DFT results

Compound; System; Theory; Total DOS at the Fermi energy [states/eV per atom]
(100)-oriented orthorhombic palladium monosilicide surface; film thickness 8.3 Å; DFT-PBEsol; 0.332